Crystal  Space group  System  Functional  Result
hexagonal AgGeSb  P6_3mc  fixed NaGeSb cell  r²SCAN+SOC  density of states within about 0.2 eV of the Fermi energy 0.261 states/eV per atom
monoclinic Al3AsCd3Sb2Se3  Cm  -  r2SCAN  formation energy per atom -0.6 eV/atom
orthorhombic N2OScTa  Pmc2_1  -  MACE-MPA-0 (machine-learned potential)  lowest zone-center optical phonon frequency (negative if imaginary) 106.6 cm⁻¹
CuO  P42/mmc  -  PBEsol  calculated band-gap energy 0.0 eV